Within PET-MAD (a learned potential), N hopping along Si⁰-Al(for Si³⁺)-O at a rough Si(001)/SiO2 interface (entry 19: Si-Si 2.35 Å, Si-O-Si 140°) with charge -1 is found to have a form. energy (ref. atom in c-Si and same-charge host) of -2.27 eV and a migration barrier of 5.55 eV.
Within PET-MAD (a learned potential), the Si⁰→Si¹⁺→O migration step of fluorine at the (001)-oriented Si/SiO2 interface (structural model A, entry no. 16, Si–Si = 2.34 Å, Si–O–Si = 139°) for total charge +1 is found to have a form. energy (ref. atom in c-Si and same-charge host) of -0.366 eV and a ΔE of the hop of -0.667 eV.
P hopping along Si²⁺-O-Ge(for Si⁴⁺) at a Si(001)/SiO2 interface, model A (across 27: Si-O-Si 161°) with charge +1 was studied in PET-MAD (a learned potential), where its form. energy (ref. atom in c-Si and same-charge host) equals 3.44 eV and its migration barrier equals 0.789 eV.
Within PET-MAD (a learned potential), a-SiO2 model A with Ca migrating along O-Si(IV)-O around site 111 (Si-O-Si = 150° and 136°, charge state +2) is found to have a form. energy (ref. atom in c-Si and same-charge host) of -4.17 eV and a ΔE of the hop of 0.00159 eV.
Within HSE06, H hopping along Si⁰-Si²⁺-O at a Si(001)/SiO2 interface, model B (entry 20: Si-Si 2.36 Å, Si-O-Si 142°) with charge +1 is found to have a form. energy (ref. atom in c-Si and same-charge host) of -1.44 eV, a ΔE of the hop of 0.0718 eV and a migration barrier of 1.63 eV.
Within PET-MAD (a learned potential), O hopping along Si³⁺-SiH2(for O)-Si⁴⁺ at a Si(111)/SiO2 interface, model A (across 22: Si-O-Si 141°) at -2.4% strain with charge -1 is found to have a form. energy (ref. atom in c-Si and same-charge host) of -1.14 eV and a ΔE of the hop of -0.442 eV.